Computed values

1. TiRhCoIn (No. 119), Ni replacing Co (NiCo), 1/8 substitution: r²SCAN (remark: doubtful: it includes the strain energy of another functional's geometry) substitution energy 0.1 eV
2. stannite Cu2ZnSnS4, Ca replacing Zn (CaZn), 1/4 substitution: PET-OMat-S (machine-learned potential) substitution energy -1.8 eV
3. Cs2LiRhCl6 (No. 164), S replacing Cl (SCl), 1/18 substitution: r²SCAN+D3(BJ) substitution energy 2.3 eV
4. Hf3NbAl8 (No. 8), Zn replacing Al (ZnAl) (site 2 of 4), 1/24 substitution: PET-MAD-S 1.6 (machine-learned potential) substitution energy 0.1 eV
5. Cd3HgTe4 (No. 38), As replacing Te (AsTe) (next to 4 Cd), 1/16 substitution: PBEsol (remark: doubtful) substitution energy 1.3 eV
6. RbLiZnO2 (No. 119), Cd replacing Li (CdLi), 1/5 substitution: PBEsol substitution energy 4.1 eV
7. Zr5Ir3 (No. 193), Ti replacing Zr (TiZr) (8-fold site), 1/20 substitution: HSE06 substitution energy -0.2 eV
8. Hf2ZrVS8 (P2/m), Cl substituting for S (next to 2 Hf and 1 V), 1 in 16: rVV10 substitution energy -1.0 eV
9. Mo5B3 (No. 69), C replacing B (CB) (10-fold site), 1/12 substitution: r²SCAN+SOC substitution energy 2.0 eV
10. Cd5ZnS5Te (No. 156), Ag replacing Cd (AgCd) (site 3 of 5), 1/20 substitution: AM05 (remark: doubtful: it includes the strain energy of another functional's geometry) substitution energy 1.4 eV
11. Co2FeAl (Fm-3m), Ge substituting for Al, 1 in 8: PBEsol substitution energy 0.4 eV
12. β′-Mg9Si5, Ca replacing Mg (CaMg) (4-fold site), 1/18 substitution: r²SCAN+SOC (remark: doubtful: it includes the strain energy of another functional's geometry) substitution energy -0.6 eV